Computed values

Formula	Space group	Functional	mh* (harmonic average over directions) [m₀]
ZrSiC2	P3m1, no. 156	LDA	1.110